{"compound": "Be1 Ca1 F4", "space_group": "I41/a", "method": "DFT (r2SCAN)", "lowest q = 0 optical phonon frequency ν_opt (minus sign if imaginary) [cm⁻¹]": 141.5, "relative permittivity ε_r (electronic contribution, averaged over directions)": 2.137, "long-wavelength refractive index n_∞ averaged over polarisation directions": 1.462, "signed birefringence (n_ε − n_ω)": 0.005, "observed": "Be1 Ca1 F4 (I41/amd): refractive index 1.393 (at 589 nm, greatest principal value)"}
{"compound": "K2MgI4", "space_group": "I4/mmm", "method": "DFT (PBEsol)", "relative permittivity ε_r (electronic contribution, averaged over directions)": 3.445, "long-wavelength refractive index n_∞ averaged over polarisation directions": 1.856, "signed birefringence (n_ε − n_ω)": -0.034}
{"compound": "La2InSi2", "space_group": "Immm", "method": "PET-MAD-S 1.6 (machine-learned potential)", "B_0 [GPa]": 55}
{"compound": "F5 Sr1 Ti1", "space_group": "C2/c", "system": "at p = 3 GPa", "method": "r2SCANh", "calculated band gap E_g [eV]": 2.41}
{"compound": "Al2InP3", "space_group": "P6322", "system": "-3.6% biaxial strain in the (10-10) plane", "method": "r2SCAN+rVV10", "calculated band gap E_g [eV]": 0.00}
{"compound": "In3 Sr1", "space_group": "R-3m", "method": "DFT (PBEsol)", "B_0 [GPa]": 33}
{"compound": "α-V2O5", "space_group": "Pmmn", "system": "+3% biaxial strain in the (100) plane, other dimensions held", "method": "r2SCAN+D3(BJ)", "lowest q = 0 optical phonon frequency ν_opt (minus sign if imaginary) [cm⁻¹]": 71.19, "relative permittivity ε_r (electronic contribution, averaged over directions)": 4.968, "long-wavelength refractive index n_∞ averaged over polarisation directions": 2.229, "observed": "unstrained V2O5 (Pmmn): electronic permittivity 4, refractive index 2.42"}
{"compound": "Au1 In1 Te4", "space_group": "C2/m", "system": "(001) biaxial strain, ε = +1.5%", "method": "DFT (PBEsol)", "remark": "without LO-TO splitting", "highest Γ-point phonon frequency [cm⁻¹]": 157}
{"compound": "Se1 Te2 Zn3", "space_group": "Imm2", "method": "DFT (r2SCAN)", "remark": "without LO-TO splitting", "highest Γ-point phonon frequency [cm⁻¹]": 210}
{"compound": "Ag1 Cu1 Sn1", "space_group": "Imm2", "method": "PET-OMat-S (machine-learned potential)", "B_0 [GPa]": 77}
{"compound": "Mn1 W3", "space_group": "Fm-3m", "method": "PBEsol+DMFT", "largest persistent d-electron local moment in the paramagnet [μB]": 1.217, "highest instantaneous on-site magnetic moment of the d electrons [μB]": 2.294, "quasiparticle mass enhancement": 1.879}
{"compound": "full-Heusler TaFe2Al", "system": "at p = 16 GPa", "method": "WC", "calculated band gap E_g [eV]": 0.32}
{"compound": "ordered Nb0.5Ta0.5WSi", "space_group": "Fmm2", "method": "DFT (PBEsol)", "v_L (polycrystal) [km/s]": 5.669, "S-wave velocity of the polycrystalline material [km/s]": 3.060, "Debye temperature Θ_D from the average sound velocity [K]": 411.9}
{"compound": "ordered Cd0.5Hg0.5Se", "space_group": "P-4m2", "method": "DFT (PBEsol)", "remark": "doubtful: two programs disagree under PBEsol", "mean phonon thermal conductivity κ_ph at a temperature of 300 K [W/(m K)]": 1.727, "lattice thermal conductivity perpendicular to the c axis at room temperature [W/(m K)]": 1.824, "lattice thermal conductivity in the c direction at room temperature [W/(m K)]": 1.533, "κ_l,avg (300 K, no isotope scattering) [W/(m K)]": 1.739}
{"compound": "Cu1 In2 O4", "space_group": "P4/ncc", "system": "same cell size and shape as Bi2CuO4", "method": "HISS", "largest single-site spin moment (m_max) [μB]": 0.748}
{"compound": "TiAs2O6F2", "space_group": "P-3", "system": "on the lattice of TiP2O6F2", "method": "r2SCAN+D3(BJ)", "remark": "without LO-TO splitting", "highest Γ-point phonon frequency [cm⁻¹]": 972}
{"compound": "ScInW2N6", "space_group": "Pm", "system": "-1% biaxial strain in the (100) plane", "method": "DFT (r2SCAN)", "E_strained − E_unstrained [meV atom⁻¹]": 1.983, "⟨σ_∥⟩ (tension positive) [GPa]": -2.244}
{"compound": "Hf2S3Te", "space_group": "Pm", "method": "rVV10", "ΔE_f [eV atom⁻¹]": -1.45}
{"compound": "Ba2 Cu1 O3", "space_group": "Immm", "method": "DFT (r2SCAN)", "average volume per atom [A^3/atom]": 17.0}
{"compound": "Ca1 I6 Sr2", "space_group": "P-62m", "method": "DFT-LDA", "calculated band gap E_g [eV]": 2.54}
{"compound": "O2 Zn1", "space_group": "Pa-3", "system": "-4.5% biaxial (001) strain at constant perpendicular cell length", "method": "SevenNet-l3i5 (machine-learned potential)", "E_strained − E_unstrained [meV atom⁻¹]": 47.42, "⟨σ_∥⟩ (tension positive) [GPa]": -18.77}
{"compound": "Al1 B2 N3", "space_group": "P63mc", "method": "DFT (r2SCAN)", "lattice parameter a [Å]": 2.749, "cell length c [Å]": 13.59, "theoretical density [g/cc]": 3.385, "⟨d_NN⟩ [Å]": 1.598, "shortest Al nearest-neighbour distance [Å]": 1.762, "maximum distance from Al to its first-shell neighbors [Å]": 1.883}
{"compound": "Hf3TiCN3", "space_group": "Pmmm", "method": "DFT-LDA", "D(E) averaged from about 0.2 eV below to about 0.2 eV above E_F [states/eV per atom]": 0.355}
{"compound": "ordered ScSi0.5Ge0.5Te3", "space_group": "R3", "method": "optPBE-vdW", "average volume per atom [A^3/atom]": 32.2}